Relaxed structures from a DFT study of these cases, among others:
- the reaction 1/2 Cl2(g) → Cl(surface) on initially bare Au(100), after adsorbing 0.7 Cl per nm²
- the reaction Cl(g) → Cl(surface) on initially bare Au(100), after adsorbing 0.7 Cl per nm²
- the reaction HCl(g) → Cl(surface) + 1/2 H2(g) on initially bare Au(100), after adsorbing 0.7 Cl per nm²
- the removal of one surface atom as Au(g) on initially bare Au(100), after adsorbing 0.7 Cl per nm²
- the removal of one surface atom as AuCl(g) on initially bare Au(100), after adsorbing 0.7 Cl per nm²
- the removal of one surface atom as Au(g) on bare Au(100)
- the reaction 1/2 Cl2(g) → Cl(surface) on initially bare Au(100), after adsorbing 3.0 Cl per nm²
- the reaction Cl(g) → Cl(surface) on initially bare Au(100), after adsorbing 3.0 Cl per nm²

They can include metastable forms and reference structures, such as a clean host or a free molecule. Learned potentials proposed many of the starting structures, and made any amorphous part.

The surface at one coverage (Au80Cl), relaxed in r2SCAN+rVV10 with the first 32 atoms held:
81
Lattice="11.5975 0 0 0 11.5975 0 0 0 28" pbc="T T F"
Au 1.45 1.45 2
Au 4.349 1.45 2
Au 7.248 1.45 2
Au 10.148 1.45 2
Au 1.45 4.349 2
Au 4.349 4.349 2
Au 7.248 4.349 2
Au 10.148 4.349 2
Au 1.45 7.248 2
Au 4.349 7.248 2
Au 7.248 7.248 2
Au 10.148 7.248 2
Au 1.45 10.148 2
Au 4.349 10.148 2
Au 7.248 10.148 2
Au 10.148 10.148 2
Au 0 0 4.05
Au 2.899 0 4.05
Au 5.799 0 4.05
Au 8.698 0 4.05
Au 0 2.899 4.05
Au 2.899 2.899 4.05
Au 5.799 2.899 4.05
Au 8.698 2.899 4.05
Au 0 5.799 4.05
Au 2.899 5.799 4.05
Au 5.799 5.799 4.05
Au 8.698 5.799 4.05
Au 0 8.698 4.05
Au 2.899 8.698 4.05
Au 5.799 8.698 4.05
Au 8.698 8.698 4.05
Au 1.436 1.45 6.115
Au 4.341 1.45 6.099
Au 7.257 1.45 6.099
Au 10.162 1.45 6.115
Au 1.444 4.334 6.105
Au 4.338 4.338 6.101
Au 7.26 4.338 6.101
Au 10.153 4.334 6.105
Au 1.447 7.248 6.098
Au 4.351 7.248 6.088
Au 7.247 7.248 6.088
Au 10.15 7.248 6.099
Au 1.444 10.162 6.105
Au 4.338 10.159 6.101
Au 7.26 10.159 6.101
Au 10.154 10.162 6.105
Au 5.799 2.911 8.122
Au 0 5.789 8.135
Au 2.91 5.799 8.133
Au 5.799 5.802 8.138
Au 8.688 5.799 8.134
Au 0 8.707 8.135
Au 2.91 8.697 8.133
Au 5.799 8.694 8.136
Au 8.688 8.697 8.133
Au 5.799 11.585 8.121
Au 0.001 0.032 8.231
Au 2.879 0.011 8.177
Au 8.72 0.012 8.176
Au 0 2.865 8.232
Au 2.877 2.886 8.177
Au 8.721 2.887 8.178
Au 4.425 1.448 10.175
Au 7.175 1.448 10.175
Au 1.463 4.409 10.166
Au 4.357 4.356 10.17
Au 7.239 4.358 10.17
Au 10.134 4.409 10.167
Au 1.452 7.248 10.171
Au 4.35 7.248 10.175
Au 7.247 7.249 10.175
Au 10.146 7.248 10.171
Au 1.464 10.085 10.167
Au 4.36 10.137 10.17
Au 7.238 10.138 10.17
Au 10.134 10.085 10.168
Au 1.655 1.444 10.282
Au 9.946 1.442 10.281
Cl 0 1.46 12.135

The surface at one coverage (Au80Cl4), relaxed in r2SCAN+rVV10 with the first 32 atoms held:
84
Lattice="11.5975 0 0 0 11.5975 0 0 0 28" pbc="T T F"
Au 1.45 1.45 2
Au 4.349 1.45 2
Au 7.248 1.45 2
Au 10.148 1.45 2
Au 1.45 4.349 2
Au 4.349 4.349 2
Au 7.248 4.349 2
Au 10.148 4.349 2
Au 1.45 7.248 2
Au 4.349 7.248 2
Au 7.248 7.248 2
Au 10.148 7.248 2
Au 1.45 10.148 2
Au 4.349 10.148 2
Au 7.248 10.148 2
Au 10.148 10.148 2
Au 0 0 4.05
Au 2.899 0 4.05
Au 5.799 0 4.05
Au 8.698 0 4.05
Au 0 2.899 4.05
Au 2.899 2.899 4.05
Au 5.799 2.899 4.05
Au 8.698 2.899 4.05
Au 0 5.799 4.05
Au 2.899 5.799 4.05
Au 5.799 5.799 4.05
Au 8.698 5.799 4.05
Au 0 8.698 4.05
Au 2.899 8.698 4.05
Au 5.799 8.698 4.05
Au 8.698 8.698 4.05
Au 1.463 1.448 6.093
Au 4.331 1.455 6.093
Au 7.252 1.451 6.094
Au 10.142 1.451 6.096
Au 4.363 4.347 6.093
Au 1.444 4.35 6.096
Au 7.23 4.354 6.093
Au 10.151 4.35 6.094
Au 1.453 7.249 6.094
Au 4.344 7.25 6.096
Au 7.262 7.247 6.093
Au 10.13 7.254 6.093
Au 4.353 10.149 6.094
Au 7.243 10.149 6.096
Au 10.162 10.146 6.093
Au 1.432 10.153 6.093
Au 5.763 0.04 8.097
Au 0.031 2.865 8.1
Au 8.662 2.94 8.097
Au 2.93 5.765 8.1
Au 11.562 5.839 8.098
Au 2.864 8.738 8.098
Au 5.83 8.664 8.1
Au 8.729 11.563 8.1
Au 2.864 0.03 8.201
Au 2.929 2.875 8.203
Au 5.764 2.93 8.2
Au 5.829 5.774 8.203
Au 8.663 5.829 8.2
Au 8.728 8.674 8.203
Au 11.562 8.729 8.201
Au 0.03 11.573 8.203
Au 7.319 1.4 10.132
Au 10.071 1.511 10.134
Au 10.219 4.3 10.132
Au 1.373 4.41 10.134
Au 1.521 7.199 10.132
Au 4.272 7.31 10.134
Au 4.42 10.098 10.132
Au 7.171 10.21 10.134
Au 4.539 1.371 10.231
Au 1.254 1.542 10.234
Au 7.438 4.271 10.231
Au 4.153 4.442 10.235
Au 10.337 7.17 10.231
Au 7.053 7.342 10.234
Au 1.639 10.069 10.231
Au 9.952 10.241 10.235
Cl 2.897 1.457 12.078
Cl 5.797 4.356 12.078
Cl 8.696 7.256 12.078
Cl 11.595 10.155 12.078

The surface at one coverage (Au80Cl8), relaxed in r2SCAN+rVV10 with the first 32 atoms held:
88
Lattice="11.5975 0 0 0 11.5975 0 0 0 28" pbc="T T F"
Au 1.45 1.45 2
Au 4.349 1.45 2
Au 7.248 1.45 2
Au 10.148 1.45 2
Au 1.45 4.349 2
Au 4.349 4.349 2
Au 7.248 4.349 2
Au 10.148 4.349 2
Au 1.45 7.248 2
Au 4.349 7.248 2
Au 7.248 7.248 2
Au 10.148 7.248 2
Au 1.45 10.148 2
Au 4.349 10.148 2
Au 7.248 10.148 2
Au 10.148 10.148 2
Au 0 0 4.05
Au 2.899 0 4.05
Au 5.799 0 4.05
Au 8.698 0 4.05
Au 0 2.899 4.05
Au 2.899 2.899 4.05
Au 5.799 2.899 4.05
Au 8.698 2.899 4.05
Au 0 5.799 4.05
Au 2.899 5.799 4.05
Au 5.799 5.799 4.05
Au 8.698 5.799 4.05
Au 0 8.698 4.05
Au 2.899 8.698 4.05
Au 5.799 8.698 4.05
Au 8.698 8.698 4.05
Au 1.464 1.448 6.105
Au 4.334 1.448 6.105
Au 7.263 1.448 6.105
Au 10.133 1.448 6.105
Au 1.435 4.347 6.105
Au 4.364 4.347 6.105
Au 7.234 4.347 6.105
Au 10.162 4.347 6.105
Au 1.464 7.247 6.105
Au 4.334 7.247 6.105
Au 7.263 7.247 6.105
Au 10.133 7.247 6.105
Au 1.435 10.146 6.105
Au 4.364 10.146 6.105
Au 7.234 10.146 6.105
Au 10.162 10.146 6.105
Au 0 0.009 8.158
Au 5.799 0.009 8.158
Au 0 2.883 8.161
Au 2.899 2.909 8.158
Au 5.799 2.883 8.161
Au 8.698 2.909 8.158
Au 0 5.808 8.158
Au 2.9 5.783 8.161
Au 5.799 5.808 8.158
Au 8.698 5.783 8.161
Au 0 8.682 8.161
Au 2.899 8.707 8.158
Au 5.799 8.682 8.161
Au 8.698 8.707 8.158
Au 2.9 11.582 8.161
Au 8.698 11.582 8.161
Au 1.369 1.445 10.194
Au 4.43 1.445 10.194
Au 7.168 1.445 10.194
Au 10.229 1.445 10.194
Au 1.531 4.344 10.194
Au 4.268 4.344 10.194
Au 7.33 4.344 10.194
Au 10.067 4.344 10.194
Au 1.369 7.244 10.194
Au 4.43 7.243 10.194
Au 7.168 7.244 10.194
Au 10.229 7.243 10.194
Au 1.531 10.143 10.194
Au 4.268 10.143 10.195
Au 7.33 10.143 10.194
Au 10.067 10.143 10.194
Cl 2.9 1.435 12.123
Cl 8.699 1.434 12.123
Cl 0.001 4.334 12.123
Cl 5.8 4.334 12.123
Cl 2.9 7.233 12.123
Cl 8.699 7.233 12.123
Cl 0.001 10.133 12.123
Cl 5.8 10.133 12.123

The surface at one coverage (Au80Cl12), relaxed in r2SCAN+rVV10 with the first 32 atoms held:
92
Lattice="11.5975 0 0 0 11.5975 0 0 0 28" pbc="T T F"
Au 1.45 1.45 2
Au 4.349 1.45 2
Au 7.248 1.45 2
Au 10.148 1.45 2
Au 1.45 4.349 2
Au 4.349 4.349 2
Au 7.248 4.349 2
Au 10.148 4.349 2
Au 1.45 7.248 2
Au 4.349 7.248 2
Au 7.248 7.248 2
Au 10.148 7.248 2
Au 1.45 10.148 2
Au 4.349 10.148 2
Au 7.248 10.148 2
Au 10.148 10.148 2
Au 0 0 4.05
Au 2.899 0 4.05
Au 5.799 0 4.05
Au 8.698 0 4.05
Au 0 2.899 4.05
Au 2.899 2.899 4.05
Au 5.799 2.899 4.05
Au 8.698 2.899 4.05
Au 0 5.799 4.05
Au 2.899 5.799 4.05
Au 5.799 5.799 4.05
Au 8.698 5.799 4.05
Au 0 8.698 4.05
Au 2.899 8.698 4.05
Au 5.799 8.698 4.05
Au 8.698 8.698 4.05
Au 4.329 1.45 6.113
Au 7.236 1.45 6.101
Au 10.141 1.45 6.1
Au 1.487 1.451 6.121
Au 7.218 4.344 6.102
Au 1.468 4.35 6.11
Au 4.35 4.355 6.1
Au 10.155 4.362 6.073
Au 1.473 7.249 6.104
Au 4.316 7.248 6.123
Au 7.241 7.248 6.084
Au 10.154 7.249 6.095
Au 1.468 10.147 6.11
Au 4.351 10.14 6.1
Au 10.155 10.135 6.074
Au 7.219 10.152 6.101
Au 8.699 0.001 8.132
Au 0.033 2.91 8.091
Au 8.698 2.896 8.129
Au 0.029 5.807 8.149
Au 8.693 5.796 8.096
Au 0.028 8.692 8.148
Au 8.694 8.702 8.098
Au 0.033 11.588 8.091
Au 2.893 0.014 8.23
Au 2.891 2.887 8.235
Au 5.757 2.902 8.153
Au 2.897 5.762 8.197
Au 5.765 5.804 8.16
Au 2.897 8.735 8.195
Au 5.767 8.69 8.158
Au 5.761 11.594 8.152
Au 7.152 1.448 10.134
Au 10.31 1.45 10.081
Au 7.327 4.314 10.122
Au 10.059 4.331 10.107
Au 7.178 7.249 10.135
Au 10.227 7.249 10.132
Au 7.327 10.179 10.128
Au 10.06 10.165 10.113
Au 4.306 1.446 10.205
Au 1.522 4.289 10.245
Au 4.42 7.247 10.195
Au 1.375 7.253 10.189
Au 1.525 10.216 10.24
Au 4.245 4.307 10.319
Au 4.245 10.185 10.311
Cl 1.15 1.45 10.824
Cl 8.7 1.453 12.022
Cl 11.43 4.6 12.05
Cl 5.961 4.784 12.06
Cl 2.894 7.259 12.119
Cl 8.722 7.259 12.055
Cl 5.947 9.729 12.063
Cl 11.444 9.911 12.051
Cl 5.038 1.458 12.582
Cl 2.864 3.773 13.247
Cl 2.857 10.772 13.326
Au 2.85 1.473 13.409
Cl 0.793 1.492 14.356

The surface at one coverage (Au80Cl16), relaxed in r2SCAN+rVV10 with the first 32 atoms held:
96
Lattice="11.5975 0 0 0 11.5975 0 0 0 28" pbc="T T F"
Au 1.45 1.45 2
Au 4.349 1.45 2
Au 7.248 1.45 2
Au 10.148 1.45 2
Au 1.45 4.349 2
Au 4.349 4.349 2
Au 7.248 4.349 2
Au 10.148 4.349 2
Au 1.45 7.248 2
Au 4.349 7.248 2
Au 7.248 7.248 2
Au 10.148 7.248 2
Au 1.45 10.148 2
Au 4.349 10.148 2
Au 7.248 10.148 2
Au 10.148 10.148 2
Au 0 0 4.05
Au 2.899 0 4.05
Au 5.799 0 4.05
Au 8.698 0 4.05
Au 0 2.899 4.05
Au 2.899 2.899 4.05
Au 5.799 2.899 4.05
Au 8.698 2.899 4.05
Au 0 5.799 4.05
Au 2.899 5.799 4.05
Au 5.799 5.799 4.05
Au 8.698 5.799 4.05
Au 0 8.698 4.05
Au 2.899 8.698 4.05
Au 5.799 8.698 4.05
Au 8.698 8.698 4.05
Au 1.433 1.445 6.063
Au 4.337 1.448 6.134
Au 7.233 1.445 6.063
Au 10.136 1.448 6.134
Au 4.357 4.329 6.114
Au 10.156 4.329 6.114
Au 1.457 4.358 6.085
Au 7.256 4.359 6.085
Au 1.462 7.249 6.053
Au 4.359 7.236 6.122
Au 7.261 7.25 6.052
Au 10.158 7.236 6.122
Au 1.442 10.137 6.108
Au 7.242 10.137 6.107
Au 4.343 10.169 6.102
Au 10.142 10.169 6.102
Au 5.793 2.893 8.149
Au 2.943 5.741 8.143
Au 8.742 5.742 8.142
Au 0.022 5.758 8.138
Au 5.82 5.76 8.137
Au 2.939 8.72 8.128
Au 5.789 8.735 8.126
Au 8.739 8.721 8.13
Au 11.587 8.735 8.126
Au 2.869 0.009 8.151
Au 5.733 0.014 8.183
Au 8.668 0.009 8.152
Au 11.53 0.014 8.184
Au 2.891 2.878 8.155
Au 8.691 2.879 8.154
Au 11.591 2.894 8.151
Au 1.423 1.45 10.109
Au 7.223 1.451 10.108
Au 1.468 4.397 10.129
Au 7.267 4.398 10.124
Au 1.481 7.224 10.078
Au 7.281 7.226 10.078
Au 4.415 7.281 10.052
Au 10.214 7.278 10.052
Au 1.438 10.131 10.077
Au 7.235 10.131 10.079
Au 4.259 1.258 10.658
Au 10.052 1.264 10.664
Cl 4.388 3.572 10.801
Cl 10.182 3.576 10.812
Cl 4.114 10.592 11.061
Cl 9.903 10.598 11.069
Cl 4.567 6.563 12.414
Cl 10.375 6.56 12.413
Au 8.552 7.95 12.449
Au 2.748 7.957 12.446
Cl 1.007 9.419 12.528
Cl 6.812 9.412 12.532
Cl 1.022 1.315 12.564
Cl 6.844 1.316 12.567
Cl 1.528 4.58 12.643
Cl 7.3 4.597 12.633
Au 2.61 2.705 13.567
Au 8.389 2.742 13.586
Cl 3.643 0.865 14.394
Cl 9.453 0.929 14.433
Cl 4.095 4.024 14.653
Cl 9.808 4.101 14.707

The surface at one coverage (Au80Cl24), relaxed in r2SCAN+rVV10 with the first 32 atoms held:
104
Lattice="11.5975 0 0 0 11.5975 0 0 0 28" pbc="T T F"
Au 1.45 1.45 2
Au 4.349 1.45 2
Au 7.248 1.45 2
Au 10.148 1.45 2
Au 1.45 4.349 2
Au 4.349 4.349 2
Au 7.248 4.349 2
Au 10.148 4.349 2
Au 1.45 7.248 2
Au 4.349 7.248 2
Au 7.248 7.248 2
Au 10.148 7.248 2
Au 1.45 10.148 2
Au 4.349 10.148 2
Au 7.248 10.148 2
Au 10.148 10.148 2
Au 0 0 4.05
Au 2.899 0 4.05
Au 5.799 0 4.05
Au 8.698 0 4.05
Au 0 2.899 4.05
Au 2.899 2.899 4.05
Au 5.799 2.899 4.05
Au 8.698 2.899 4.05
Au 0 5.799 4.05
Au 2.899 5.799 4.05
Au 5.799 5.799 4.05
Au 8.698 5.799 4.05
Au 0 8.698 4.05
Au 2.899 8.698 4.05
Au 5.799 8.698 4.05
Au 8.698 8.698 4.05
Au 4.338 1.44 6.099
Au 7.254 1.431 6.117
Au 10.161 1.446 6.138
Au 1.437 1.454 6.076
Au 7.254 4.342 6.071
Au 10.148 4.336 6.116
Au 1.444 4.36 6.11
Au 4.38 4.362 6.111
Au 1.458 7.241 6.083
Au 4.335 7.234 6.118
Au 10.198 7.238 6.086
Au 7.226 7.25 6.089
Au 7.246 10.148 6.1
Au 1.459 10.155 6.08
Au 4.389 10.152 6.114
Au 10.128 10.158 6.096
Au 2.897 0.013 8.127
Au 0.019 2.929 8.147
Au 2.945 2.884 8.091
Au 5.806 2.865 8.122
Au 8.706 2.911 8.138
Au 8.744 5.785 8.09
Au 5.808 8.631 8.149
Au 0.027 8.697 8.14
Au 2.912 8.684 8.085
Au 8.753 8.697 8.065
Au 11.594 11.527 8.12
Au 5.807 0.052 8.16
Au 0.039 5.781 8.153
Au 2.928 5.782 8.172
Au 5.859 5.828 8.154
Au 8.717 11.57 8.19
Au 7.325 1.497 10.024
Au 1.62 4.217 10.037
Au 7.492 7.28 9.995
Au 1.574 10.123 9.986
Cl 5.332 10.108 10.167
Cl 11.236 1.426 10.277
Cl 5.459 4.411 10.282
Cl 11.242 6.618 10.549
Cl 3.072 1.213 10.639
Cl 3.143 7.134 10.609
Cl 8.912 4.084 10.676
Au 9.977 8.542 10.652
Cl 8.765 10.468 10.883
Au 3.695 5.229 11.858
Au 9.642 2.292 11.993
Cl 6.224 7.211 12.086
Cl 0.739 9.682 12.201
Au 3.857 11.263 12.189
Cl 6.536 1.165 12.328
Cl 0.655 3.947 12.317
Cl 4.212 3.503 13.264
Cl 10.114 7.25 13.549
Cl 10.364 0.775 13.555
Au 7.753 2.61 13.733
Au 1.843 5.445 13.672
Cl 4.838 9.938 13.841
Au 1.66 11.134 13.807
Au 6.863 8.45 13.94
Au 8.223 6.337 14.469
Cl 9.161 4.11 14.818
Cl 3.112 7.024 14.811
Au 1.487 8.554 15.293
Cl 2.748 0.881 15.374
Au 1.616 2.853 15.511
Cl 6.254 5.726 15.454
Au 6.991 0.088 15.689
Cl 6.245 2.226 15.687
Cl 0.588 4.868 15.772
Cl 7.77 9.543 15.777
Cl 11.546 10.134 15.786

The surface at one coverage (Au80Cl24), relaxed in r2SCAN+rVV10 with the first 32 atoms held:
104
Lattice="11.5975 0 0 0 11.5975 0 0 0 28" pbc="T T F"
Au 1.45 1.45 2
Au 4.349 1.45 2
Au 7.248 1.45 2
Au 10.148 1.45 2
Au 1.45 4.349 2
Au 4.349 4.349 2
Au 7.248 4.349 2
Au 10.148 4.349 2
Au 1.45 7.248 2
Au 4.349 7.248 2
Au 7.248 7.248 2
Au 10.148 7.248 2
Au 1.45 10.148 2
Au 4.349 10.148 2
Au 7.248 10.148 2
Au 10.148 10.148 2
Au 0 0 4.05
Au 2.899 0 4.05
Au 5.799 0 4.05
Au 8.698 0 4.05
Au 0 2.899 4.05
Au 2.899 2.899 4.05
Au 5.799 2.899 4.05
Au 8.698 2.899 4.05
Au 0 5.799 4.05
Au 2.899 5.799 4.05
Au 5.799 5.799 4.05
Au 8.698 5.799 4.05
Au 0 8.698 4.05
Au 2.899 8.698 4.05
Au 5.799 8.698 4.05
Au 8.698 8.698 4.05
Au 1.444 1.445 6.123
Au 4.343 1.441 6.116
Au 7.253 1.435 6.115
Au 10.156 1.452 6.121
Au 1.449 4.367 6.071
Au 4.343 4.351 6.075
Au 7.25 4.357 6.069
Au 10.143 4.359 6.072
Au 4.354 7.247 6.125
Au 7.254 7.241 6.134
Au 10.15 7.244 6.131
Au 1.446 7.257 6.132
Au 1.447 10.149 6.074
Au 4.347 10.148 6.068
Au 7.247 10.137 6.068
Au 10.155 10.153 6.068
Au 5.782 0.021 8.135
Au 8.712 0.034 8.133
Au 0.01 2.896 8.116
Au 2.874 2.867 8.118
Au 5.813 2.856 8.101
Au 8.686 2.857 8.13
Au 2.919 8.685 8.128
Au 8.726 8.683 8.126
Au 0.004 0.049 8.179
Au 2.884 0.035 8.163
Au 5.788 5.817 8.156
Au 8.692 5.829 8.177
Au 11.594 5.844 8.17
Au 2.89 5.852 8.165
Au 5.793 8.647 8.157
Au 11.578 8.68 8.154
Au 4.295 4.262 9.997
Au 7.234 4.321 10.046
Au 10.094 4.293 10.037
Au 1.415 10.084 10.035
Au 7.22 10.093 10.002
Au 1.393 4.397 10.059
Au 4.341 10.183 10.057
Au 10.135 10.213 10.086
Cl 7.842 7.488 10.899
Cl 10.416 1.834 11.029
Cl 4.493 1.921 11.041
Cl 1.621 7.726 11.129
Cl 7.384 0.292 11.647
Cl 4.701 6.044 11.666
Cl 1.602 0.102 11.888
Cl 10.38 5.755 12.128
Cl 1.673 3.963 12.313
Cl 4.485 9.903 12.446
Cl 7.264 3.874 12.451
Cl 10.086 9.949 12.53
Au 8.618 7.003 13.03
Au 10.231 2.399 13.233
Au 4.065 2.065 13.304
Au 1.356 7.487 13.389
Au 5.562 5.048 13.617
Au 8.432 11.258 13.645
Au 2.602 10.588 13.702
Cl 6.926 8.244 13.925
Cl 6.841 0.874 14.711
Cl 3.977 6.152 14.778
Cl 0.788 11.108 14.949
Cl 9.293 6.557 15.212
Cl 9.917 3.167 15.363
Au 11.241 5.099 15.393
Cl 3.62 2.054 15.507
Cl 3.571 9.6 15.495
Cl 6.456 4.289 15.551
Cl 0.941 7.039 15.611
Cl 9.34 10.712 15.646
Cl 1.468 3.741 15.655
